TiNi₂Al₅ [#8]; r2SCAN meta-GGA; average volume per atom 13.9 Å³ per atom
ScPd₂Ga₇ [#139]; SevenNet-0 (machine-learned potential); single-crystal elastic constant C44 16.33 GPa; ν (Hill average) 0.413; polycrystalline longitudinal elastic wave velocity vl 3.837 km/s; vt (polycrystal) 1.476 km/s; Debye temperature from elastic constants 191.0 K
InGaAl2P4 [R3m]; DFT-LDA; calculated Eg (direct) 1.098 eV
Ba₂RuFeO₆ [#139]; HSE06 hybrid DFT; highest spin moment of any atom 4.171 μB